Formula & Space group & System & Method & Remark & Engineering shear strain at the peak stress [%] \\
\hline
equiatomic cobalt-iron & Pm$\bar{3}$m, cubic & under (112)[$\bar{1}$$\bar{1}$1] shear, all other stress components relaxed & DFT-r2SCAN & not checked against measurements & 22.3 \\
zirconium(III) nitride & Fm$\bar{3}$m, cubic & under (111)[1$\bar{1}$0] shear, all other stress components relaxed & RPBE & not checked against measurements & 24.5 \\